rev-vdW-DF2 run on Ni(CH3N(CH3)CH2C(CH3)O) adsorbed on Al/Ni-terminated NiAl(110) finished: shortest Ni-Ni bond length at the adsorbate/surface interface = 2.35 Å, nearest-neighbour Ni_ads–Al_surf distance = 2.40 Å, nearest-neighbour O_ads–Al_surf distance = 1.82 Å, Ni–C bond length in the adsorbate = 2.00 Å, longest C-C bond length in the adsorbate = 1.53 Å, C–O bond length in the adsorbate = 1.36 Å
rev-vdW-DF2 run on NiO(EtCp) adsorbed on Ni(111) finished: shortest Ni-Ni bond length at the adsorbate/surface interface = 2.38 Å, nearest-neighbour O_ads–Ni_surf distance = 1.88 Å, longest C-C bond length in the adsorbate = 1.53 Å, largest Ni-C bond length inside the adsorbate = 2.14 Å, Ni–O bond length in the adsorbate = 1.87 Å